Computed values

Compound; Space group; System; Theory; Remark; Result
HfZrO4; Pc; Mg on Hf's site next to W on Hf's site, polar orthorhombic phase, Hf and Zr in alternate (001) planes, charge -2, spin 1, about C1 symmetry, nucleus: O with 1 W at 2.02 Å and 2 Zr at 2.06 to 2.16 Å, 2.02 Å from the atom with the most spin; DFT-HSE06; -; "Fermi contact hyperfine coupling a_iso of ¹⁷O 1.03 MHz; axial component of the ¹⁷O hyperfine tensor, (A∥ − A_iso)/2 2.85 MHz; ¹⁷O CQ -2.60 MHz; asymmetry parameter of the electric-field-gradient (EFG) tensor 0.22; atomic spin population (Voronoi partitioning) 0.066 electrons; integrated p spin density inside the atomic PAW sphere 0.019 electrons"
m-hafnium(IV) oxide; -; lanthanum–aluminum defect pair (La(Hf)–Al(Hf)), charge -1, spin 1/2, about C1 symmetry, nucleus: O with 3 Hf at 2.05 to 2.12 Å, 4.76 Å from the atom with the most spin; r²SCAN on HSE06 geometries; "this charge is never the stable one; in a test radical the isotropic part was over 25% off the all-electron value"; "Fermi contact hyperfine coupling a_iso of ¹⁷O -6.19 MHz; axial component of the ¹⁷O hyperfine tensor, (A∥ − A_iso)/2 -3.99 MHz"
α-aluminum(III) oxide; R-3c, No. 167; oxygen–lanthanum defect pair (O(i)–La(Al)), charge +1, spin 1/2, about C1 symmetry, nucleus: O with 3 Al at 1.81 to 1.93 Å and 1 La at 2.16 Å, 2.4 Å from the atom with the most spin; DD-PBE0 on HSE06 geometries; -; "Fermi contact hyperfine coupling a_iso of ¹⁷O -4.43 MHz; axial component of the ¹⁷O hyperfine tensor, (A∥ − A_iso)/2 -3.48 MHz; ¹⁷O CQ 3.38 MHz; atomic spin population (Voronoi partitioning) 0.016 electrons"
monoclinic zirconium(IV) oxide; P21/c, No. 14; hydrogen–lanthanum defect pair (H(i)–La(Zr)), charge +1, spin 1/2, about C1 symmetry, nucleus: O with 3 Zr at 2.15 to 2.25 Å and 1 La at 2.41 Å, 4.48 Å from the atom with the most spin; PBEsol on HSE06 geometries; a lower, rearranged state exists; "Fermi contact hyperfine coupling a_iso of ¹⁷O -2.88 MHz; axial component of the ¹⁷O hyperfine tensor, (A∥ − A_iso)/2 -3.96 MHz; ¹⁷O CQ 0.72 MHz; atomic spin population (Voronoi partitioning) 0.025 electrons"
hafnium(IV) silicate; I41/amd, No. 141; substitutional copper impurity at the hafnium site, charge +1, spin 2, about C1 symmetry, nucleus: O with 1 Si at 1.71 Å and 1 Hf at 2.39 Å, 2.45 Å from the atom with the most spin; r²SCAN on HSE06 geometries; "a lower, rearranged state exists; in a test radical the isotropic part was over 25% off the all-electron value"; "Fermi contact hyperfine coupling a_iso of ¹⁷O -24.4 MHz; axial component of the ¹⁷O hyperfine tensor, (A∥ − A_iso)/2 -27.7 MHz"
beta-gallium sesquioxide; -; iron–fluorine defect pair (Fe(Ga)–F(O)), charge +1, spin 5/2, on the O site with 3 Ga at a mean 1.91 Å and the Ga site with 6 O at a mean 2.00 Å, about C1 symmetry, nucleus: O with 2 Ga at 1.84 to 1.85 Å and 1 Fe at 1.93 Å, 1.93 Å from the atom with the most spin; DD-PBE0 on HSE06 geometries; -; "Fermi contact hyperfine coupling a_iso of ¹⁷O -15.1 MHz; axial component of the ¹⁷O hyperfine tensor, (A∥ − A_iso)/2 1.73 MHz; ¹⁷O CQ 5.73 MHz; atomic spin population (Voronoi partitioning) 0.123 electrons"
MgO; Fm-3m; N on O's site next to Ti on Mg's site, charge -1, spin 1, about C2 symmetry, nucleus: O with 6 Mg at 2.09 to 2.12 Å, 4.71 Å from the atom with the most spin, mean of 4 alike; DFT-HSE06; -; "Fermi contact hyperfine coupling a_iso of ¹⁷O -0.40 MHz; axial component of the ¹⁷O hyperfine tensor, (A∥ − A_iso)/2 -0.12 MHz; ¹⁷O CQ 0.12 MHz; atomic spin population (Voronoi partitioning) 0.001 electrons"
cubic Y2O3; Ia-3; Ti on Y's site, charge 0, spin 1/2, on the Y site with 6 O at a mean 2.28 Å, about S6 symmetry, nucleus: O with 1 Ti at 2.15 Å and 3 Y at 2.28 to 2.32 Å, 2.15 Å from the atom with the most spin, mean of 6 alike; PBEsol on HSE06 geometries; -; "Fermi contact hyperfine coupling a_iso of ¹⁷O 1.35 MHz; axial component of the ¹⁷O hyperfine tensor, (A∥ − A_iso)/2 -2.15 MHz; ¹⁷O CQ -1.44 MHz; atomic spin population (Voronoi partitioning) 0.016 electrons"
wurtzite zinc monoxide; -; substitutional chromium impurity at the zinc site, charge +1, spin 3/2, about Cs symmetry, nucleus: O with 1 Cr at 1.88 Å and 3 Zn at 2.03 to 2.05 Å, 1.88 Å from the atom with the most spin; DFT-HSE06; -; "Fermi contact hyperfine coupling a_iso of ¹⁷O 1.83 MHz; axial component of the ¹⁷O hyperfine tensor, (A∥ − A_iso)/2 3.12 MHz; ¹⁷O CQ -1.50 MHz; asymmetry parameter of the electric-field-gradient (EFG) tensor 0.15; atomic spin population (Voronoi partitioning) 0.034 electrons; atomic s spin population ρs (PAW sphere) -0.001 electrons"
alpha-quartz silicon(IV) oxide; -; zirconium–carbon defect pair (Zr(Si)–C(Si)), charge -1, spin 1/2, about C1 symmetry, nucleus: O with 1 C at 1.31 Å and 1 Zr at 2.00 Å, 1.31 Å from the atom with the most spin; DD-PBE0 on HSE06 geometries; a lower, rearranged state exists; "Fermi contact hyperfine coupling a_iso of ¹⁷O -71.7 MHz; axial component of the ¹⁷O hyperfine tensor, (A∥ − A_iso)/2 -17.0 MHz; ¹⁷O CQ -7.97 MHz; atomic spin population (Voronoi partitioning) 0.093 electrons"
rutile TiO2; P42/mnm; Os on Ti's site, charge +2, spin 1, about C2h symmetry, nucleus: O with 1 Os at 1.87 Å and 2 Ti at 2.09 to 2.10 Å, 1.87 Å from the atom with the most spin, mean of 2 alike; DD-PBE0 on HSE06 geometries; -; "Fermi contact hyperfine coupling a_iso of ¹⁷O -0.90 MHz; axial component of the ¹⁷O hyperfine tensor, (A∥ − A_iso)/2 -7.97 MHz; ¹⁷O CQ -1.55 MHz; atomic spin population (Voronoi partitioning) 0.085 electrons"
tetragonal SrTiO3; I4/mcm; Tc on Ti's site, charge 0, spin 3/2, about C1 symmetry, nucleus: O with 1 Ti at 1.96 Å, 1 Tc at 1.97 Å and 3 Sr at 2.73 to 2.78 Å, 1.97 Å from the atom with the most spin, mean of 2 alike; PBEsol on HSE06 geometries; some of the distortion may be the host's own; "Fermi contact hyperfine coupling a_iso of ¹⁷O 0.70 MHz; axial component of the ¹⁷O hyperfine tensor, (A∥ − A_iso)/2 2.65 MHz; ¹⁷O CQ -2.35 MHz; atomic spin population (Voronoi partitioning) 0.115 electrons"